[r2SCAN] interstitial H near the interface of pseudomorphic Al0.5Ga0.5N on GaN(0001), 6.3 Å into the Al0.5Ga0.5N from interface 1, the Ga face, (0001), of GaN against Al0.5Ga0.5N, bonded to 1 Ga + 1 N at charge +1, bonded to 1 Al + 2 Ga at charge -1 (remark: one site in one model; shallow levels aren't counted; its depth differs with its charge): stable charge state q at EF = EV (GaN) = 1 e, stable charge state for the Fermi level at the GaN conduction band minimum = -1 e
[r2SCAN ΔSCF on r2SCAN+rVV10 geometries] hydroxylated bixbyite In2O3(111), with 3.4 bridging OH per nm², O atom (in C2F3O2; bonded to C, and to In of the surface; one of 2 alike) of the adsorbed product of the step OH* + CF3COOH → O2CCF3* + H2O, coverage 0.56 per nm² (remark: not checked against measurements; the product may have lower forms): chemical shift ΔEb of the oxygen 1s binding energy relative to oxygen bonded to carbon in CF3COOH vapour = -2.75 eV, initial-state contribution to the O 1s core-level shift relative to O bonded to C in gas-phase CF3COOH = -0.92 eV, final-state component ΔE_final of the O 1s shift from O bonded to C in CF3COOH gas = -1.83 eV
[r2SCAN ΔSCF on HSE06 geometries] amorphous InGa3Zn2O8 with an amorphous HfO2 overlayer, O atom (bonded to 1 H at 0.97 Å and 2 Ga at 1.83 to 1.99 Å; bonded to the added H; 3.1 Å into the amorphous InGa3Zn2O8 from the interface) at Sn on Ga's site with added H (charge +2; 2.3 Å into the amorphous InGa3Zn2O8 from the interface) in a stack (remark: atoms' shifts narrowly missed their lab check; one small model of the interface; includes a wider rearrangement of the stack; atoms move off their sites): O 1s BE shift vs. the same atom without the defect = 1.57 eV
[HSE06 on r2SCAN geometries] non-crystalline Ga-Zn oxide of metal composition Ga:Zn = 1:5, Zn atom (bonded to 4 O; 3.90 Å from the defect) at interstitial H (charge -1; as H on metal; nearest metals Zn at 1.7 Å, Zn at 1.7 Å, Ga at 2.9 Å, Zn at 3.2 Å and Zn at 3.2 Å) (remark: such values missed their lab check; a learned potential made the glass; usually not the lowest form at this charge): C_Q (e²qQ/h) of ⁶⁷Zn = -15.2 MHz